r²SCAN run on Aurivillius-phase SrBi2Ta2O9 (Cmc21), interstitial palladium atom finished: nearest-neighbour distance dNN of Pd (neighbour: O), charge +4 = 2.00 Å, nearest-neighbour distance dNN of Pd (neighbour: O), charge +3 = 2.01 Å, nearest-neighbour distance dNN of Pd (neighbour: O), charge +2 = 2.02 Å, nearest-neighbour distance dNN of Pd (neighbour: O), charge +1 = 2.15 Å, nearest-neighbour distance dNN of Pd (neighbour: O), charge 0 = 2.02 Å
r²SCAN run on tetragonal perovskite BaTiO3, palladium incorporated on the titanium sublattice (remark: the perfect host is probably unstable at 0 K) finished: nearest-neighbour distance dNN of Pd (neighbour: O), charge -3 = 2.14 Å, off-center distance of the Pd dopant, charge state -3 = 0.07 Å